Computed values

formula	case	theory	remark	E_diss at 0 K [eV]
gas-phase dissociation YHEt2⁺ (rearranged) → YHEt⁺ (rearranged) + C2H5	-	ωB97M-V//ωB97X-D3(BJ)	not checked against measurements	1.04
GeBrI2⁻ formation by gas-phase elimination of atomic Br from GeBr2I2⁻	-	ωB97M-V//ωB97X-D3(BJ)	not checked against measurements	1.59
gas-phase dissociation AlMe2(NHtBu)⁻ → AlMe2 + NHtBu⁻	-	ωB97M-V//ωB97X-D3(BJ)	not checked against measurements; the ion is at best metastable	3.38
gas-phase dissociation NbF5(C2H4)⁺ (in loosely held pieces) → NbF4(C2H4) + F⁺	-	ωB97M-V//ωB97X-D3(BJ)	not checked against measurements; DFT may falsely share the charge between the ion's pieces	12.47
the gas-phase dissociation VMe2⁻ → VMe⁻ + CH3	-	ωB97M-V//ωB97X-D3(BJ)	not checked against measurements	2.37
gas-phase PH3 elimination from AuCl(PH3)⁻ yielding AuCl⁻	-	ωB97M-V//ωB97X-D3(BJ)	not checked against measurements; the ion may have a lower form	0.47
the gas-phase dissociation Rh(NH2)(chd)⁺ → Rh(chd)⁺ + NH2	chd: 1,3-cyclohexadiene	ωB97M-V//ωB97X-D3(BJ)	not checked against measurements	2.18
reaction PbBr3⁺(g, rearranged) → PbBr2(g) + Br⁺(g)	-	ωB97M-V//ωB97X-D3(BJ)	not checked against measurements	4.10
the gas-phase dissociation SeOF⁻ → SeF⁻ + O	-	ωB97M-V//ωB97X-D3(BJ)	not checked against measurements	3.81
gas-phase dissociation HfCp(OH)2⁺ → HfCp(OH) + OH⁺	-	ωB97M-V//ωB97X-D3(BJ)	not checked against measurements; spin-contaminated	12.61
the gas-phase dissociation AlH2(nBu)⁺ → AlH2 + nBu⁺ (rearranged)	-	ωB97M-V//ωB97X-D3(BJ)	not checked against measurements	1.79
the gas-phase dissociation GaMe2(OMe)⁻ → GaMe(OMe)⁻ + CH3	-	ωB97M-V//ωB97X-D3(BJ)	not checked against measurements; the ion is at best metastable	1.69
AuCl2⁻ formation by gas-phase elimination of atomic Cl from AuCl3⁻	-	ωB97M-V//ωB97X-D3(BJ)	not checked against measurements	1.35
the gas-phase dissociation InMe(dmp)⁺ → In(dmp)⁺ + CH3	dmp: 3-dimethylaminopropyl	ωB97M-V//ωB97X-D3(BJ)	not checked against measurements	2.75
H loss from InHBr⁺ to give InBr⁺ in the gas phase	-	ωB97M-V//ωB97X-D3(BJ)	not checked against measurements	2.82
gas-phase dissociation GaMe(OAc)⁺ → Ga(OAc)⁺ + CH3	-	ωB97M-V//ωB97X-D3(BJ)	not checked against measurements	3.68
fragmentation pathway [WOF4]⁺ → WOF3 + [F]⁺ (gas phase)	-	ωB97M-V//ωB97X-D3(BJ)	not checked against measurements	10.06
F⁻ + CF2ICFI dissociation channel of the weakly bound gas-phase adduct CF2ICF2I⁻	parent molecule: tetrafluoro-1,2-diiodoethane	ωB97M-V//ωB97X-D3(BJ)	not checked against measurements	3.50
gas-phase fragmentation reaction [Al(SH)2]⁺ → [SH]⁺ + Al(SH)	-	ωB97M-V//ωB97X-D3(BJ)	not checked against measurements	5.48
gas-phase dissociation GaMeF2⁺ → GaF2 + CH3⁺	-	ωB97M-V//ωB97X-D3(BJ)	not checked against measurements	1.96
gas-phase dissociation ZrF4(NHMe2)⁺ (in loosely held pieces) → ZrF4⁺ + HNMe2	-	ωB97M-V//ωB97X-D3(BJ)	not checked against measurements	6.03
Cl⁻ + CHFBr dissociation channel of the weakly bound gas-phase adduct CHFClBr⁻	-	ωB97M-V//ωB97X-D3(BJ)	not checked against measurements	0.92
the gas-phase dissociation CaI2⁻ → CaI + I⁻	-	ωB97M-V//ωB97X-D3(BJ)	not checked against measurements	1.89
gas-phase dissociation Ge(NMe2)2⁺ → Ge(NMe2) + NMe2⁺	-	ωB97M-V//ωB97X-D3(BJ)	not checked against measurements; a ground state's spin is unsure; the ion is taken intact, though it has a lower isomer	4.35